First-principles data

compound; space group; system; measured; method; remark; result
La2Ir4ZnGe3; P-4m2; neutral H interstitial, 30-atom cell, from the pure elements; -; HSE06; doubtful: it includes the strain energy of another functional's geometry; formation energy 0.1 eV
Al3PAsSb; No. 156; Te_Sb defect, at a (0001) biaxial strain of +2.4% (ordered structure's axes), site fraction 1/4; -; PBEsol+D3(BJ); doubtful: it includes the strain energy of another functional's geometry; substitution energy -0.1 eV
body-centered cubic Au; -; Sb_Au defect, 1 of 32 replaced; -; BLYP; doubtful: it includes the strain energy of another functional's geometry; substitution energy 0.8 eV
GeSi8C; Imm2; neutral Ge interstitial, 50-atom cell, from the pure elements; -; SOGGA; doubtful: it includes the strain energy of another functional's geometry; formation energy -1.3 eV
Pt2In3; No. 164; Mg_In defect (6-fold site), 1 of 18 replaced; -; HSE06; doubtful; substitution energy -0.7 eV
TiPtSTe3; No. 156; N_S defect, 1 of 4 replaced; -; HSE06+D3(BJ); -; "net spin moment of the cell 0.000 μB; largest spin moment on one atom 0.000 μB"
SnGeSi2Se8; No. 5; neutral Va_Sn defect, calculated in a cell of 48 atoms; -; MGGAC; -; "net spin moment of the cell 2 μB; largest spin moment on one atom 0.468 μB"
Ti3Mo3Al2; No. 155; -; -; SevenNet-0 (machine-learned potential); -; formation energy -0.4 eV/atom
Ti4Fe; No. 87; -; -; PBEsol; -; density of states within about 0.2 eV of the Fermi level 1.298 states/eV per atom
MgCdIn4O8; No. 12; Ti_In defect (6-fold site), 1 of 8 replaced; -; r²SCAN; -; substitution energy -3.4 eV
(100)-oriented Hf2Nb3TiC6 surface; No. 12; 14.3 Å slab; -; r²SCAN; -; "mean distance to the nearest neighbour 2.181 Å; distance between the film's outermost nuclei 12.64 Å; shortest distance between two atoms 2.102 Å"
SrPd2Au4; I4/mmm; (100) surface, 10.4 Å film; -; HSE06; doubtful: it includes the strain energy of another functional's geometry; surface energy 0.9 J/m2
(10-10)-oriented CoIn6Bi2 surface; No. 189; 20.7 Å slab; -; LDA; doubtful; density of states within about 0.2 eV of the Fermi level 0.539 states/eV per atom
Ag2HgGeSSe3; Cm; Bi substituting for Ge, 1 in 4; -; PET-MAD-S 1.6 (machine-learned potential); -; substitution energy 1.0 eV
Bi3SbAs4Se4; No. 8; -; -; r2SCAN+D3(BJ); -; volume 27 Å³/atom
TiAl7; No. 12; neutral Va_Al defect (site 4 of 4), Al-rich limit, 32-atom supercell; -; SevenNet-l3i5 (machine-learned potential); -; formation energy 1.2 eV
CdGaAsSe; No. 160; -; -; r²SCAN; -; "lattice constant a 4.117 Å; lattice constant c 20.87 Å; density 5.466 g/cm³; mean distance to the nearest neighbour 2.502 Å; mean distance from Ga to its 4 nearest neighbours 2.480 Å"
(100)-oriented CaCoSi surface; No. 129; 5.8 Å slab; -; LDA; -; work function 2.9 eV
(010)-oriented K2Ti2O5 surface; No. 12; 3.8 Å slab; -; HSE06; -; calculated band gap 4.9 eV
V2TiMoS8; No. 25; neutral Va_S defect (next to 2 Ti and 1 V), 24-atom cell, μi = μi(pure element); -; SevenNet-l3i5 (machine-learned potential); doubtful: it includes the strain energy of another functional's geometry; formation energy 1.4 eV
Rb2K2BeAs2; -; (11-20) film, thickness ≈ 8 Å, indices referred to the ordered cell, Fe substituted for the outermost Be; -; r²SCAN; -; ionization energy 2.6 eV
Sc2BiSbTe6; P1; Cd substituting for Sc (site 2 of 2), 1 in 6; -; rVV10; -; substitution energy 2.8 eV
(100)-oriented Mg2Zn3S4Se surface; No. 119; 7.8 Å slab; -; r²SCAN; -; ionization energy 6.3 eV
ordered Hf0.25Ti0.75Zn2; No. 156; neutral Va_Ti defect (next to 3 Hf, 1 Ti and 12 Zn), calculated in a cell of 36 atoms; -; r²SCAN; -; "density of states within about 0.4 eV of the Fermi level 0.463 states/eV per atom; spin polarisation near the Fermi level -2.35 %; net spin moment of the cell 13.53 μB; largest spin moment on one atom 1.365 μB"
(100)-oriented CaCO3-IIIb surface; -; 8.7 Å slab; CaCO3 (R-3c): surface energy = 0.23 J/m² (single crystal, 298 K); HSE06; doubtful: it includes the strain energy of another functional's geometry; surface energy 0.4 J/m2
TaRu3Al2; No. 123; Zr_Ta defect, 1 of 4 replaced; -; HSE06; -; density of states within about 0.4 eV of the Fermi level 0.272 states/eV per atom
YNi3Si3; I4/mmm; Cu substituting for Ni (5-fold site), 1 in 12; -; HSE03; -; density of states within about 0.4 eV of the Fermi level 0.299 states/eV per atom
CoNiCu3; No. 107; -; -; HSE06; -; calculated band gap 0.0 eV
LaRh2Si2N; No. 139; P_N defect, 1 of 5 replaced; -; N12; doubtful: it includes the strain energy of another functional's geometry; substitution energy 2.0 eV
(010)-oriented MoPt2Ge3 surface; No. 26; 9.3 Å slab; -; WC; -; work function 4.3 eV
chalcopyrite ZnSnP2; -; Ag_Sn defect, 1 of 8 replaced; -; rev-vdW-DF2; doubtful: it includes the strain energy of another functional's geometry; substitution energy 2.1 eV
ordered NbW0.5Mo0.5; No. 123; neutral W_Mo defect, calculated in a cell of 32 atoms; -; rev-vdW-DF2; -; density of states within about 0.4 eV of the Fermi level 0.645 states/eV per atom